Computed values

## tetragonal Bi5ClSr8 [I-4, tetragonal]
r2SCAN+rVV10 results
mass density: 5.82 g/cm³
energy above the convex hull of competing phases: 43 meV atom⁻¹
cohesive energy (E_coh): 3.43 eV per atom

## tetragonal Al4Ca2Ge2Ni [I4/mmm, tetragonal]
r²SCAN results
mass density: 3.83 g/cm³
energy above the convex hull of competing phases: -36 meV atom⁻¹
cohesive energy (E_coh): 4.04 eV per atom
DOS at E_F: 0.29 per eV per atom

## orthorhombic KNaTe [Pnma, orthorhombic]
r²SCAN results
mass density: 3.09 g/cm³
energy above the convex hull of competing phases: -39 meV atom⁻¹
cohesive energy (E_coh): 2.62 eV per atom

## SrSn2O5 [Pbam]
r²SCAN results
mass density: 6.02 g/cm³
energy above the convex hull of competing phases: 17 meV atom⁻¹
cohesive energy (E_coh): 5.05 eV per atom

## LiLuTeS [P3m1]
r²SCAN results
mass density: 5.55 g/cm³
energy above the convex hull of competing phases: 42 meV atom⁻¹
cohesive energy (E_coh): 4.52 eV per atom

## Rb3CuSe2 [R-3c]
r2SCAN+rVV10 results
mass density: 3.56 g/cm³
energy above the convex hull of competing phases: -4 meV atom⁻¹
cohesive energy (E_coh): 3.04 eV per atom

## chalcopyrite magnesium germanium diphosphide
r²SCAN results
mass density: 2.99 g/cm³
energy above the convex hull of competing phases: 5 meV atom⁻¹
cohesive energy (E_coh): 3.50 eV per atom
experiment: MgGeP2 (sphalerite, F-43m): density = 2.92 g/cm³ (298 K, X-ray)

## orthorhombic K3Te4Tl4 [Immm, orthorhombic]
r²SCAN results
mass density: 5.76 g/cm³
energy above the convex hull of competing phases: 26 meV atom⁻¹
cohesive energy (E_coh): 2.52 eV per atom
DOS at E_F: 0.20 per eV per atom

## orthorhombic CuGd2KSe4 [Cmcm, orthorhombic]
r²SCAN results
mass density: 5.81 g/cm³
energy above the convex hull of competing phases: -21 meV atom⁻¹
cohesive energy (E_coh): 4.60 eV per atom

## tetragonal AsBaCdF [P4/nmm, tetragonal]
r2SCAN+rVV10 results
mass density: 6.21 g/cm³
energy above the convex hull of competing phases: -31 meV atom⁻¹
cohesive energy (E_coh): 3.99 eV per atom

## tetragonal CuMoTi2 [P4/mmm, tetragonal]
r²SCAN results
mass density: 7.03 g/cm³
energy above the convex hull of competing phases: 8 meV atom⁻¹
cohesive energy (E_coh): 4.85 eV per atom
DOS at E_F: 0.91 per eV per atom

## hexagonal BaKSb [P-62m, hexagonal]
r2SCAN+rVV10 results
mass density: 4.11 g/cm³
energy above the convex hull of competing phases: 60 meV atom⁻¹
cohesive energy (E_coh): 2.95 eV per atom